1. La4GdS4Cl [C2/m]: r2SCAN meta-GGA net spin moment 0.00 Bohr magnetons per atom
2. RbKS [Pnma]: r2SCAN+rVV10 average volume per atom 31.6 Å³/atom
3. BeGe<sub>2</sub>Li<sub>4</sub>Zn [P-6m2]: r2SCAN meta-GGA average volume per atom 15.3 Å³/atom
4. V3TeBr7 [P3m1]: r2SCAN+rVV10 theoretical VBM–CBM gap 0.00 eV